Computed values

Within vdW-DF2, triclinic Ag2AcBSe3S (space group P1) is found to have a mixing enthalpy with respect to I222 AcAg2BS4 and I222 AcAg2BSe4 of 2.515 meV/atom.